Calculated properties

Sc$_{3}$InO$_{6}$ (R3) / PBEsol / median photon energy of the optical transitions 7.646 eV
monoclinic Ba$_{2}$BiTaO$_{6}$, +0.75% uniaxial strain along [001] / TASK / median photon energy of the optical transitions 8.242 eV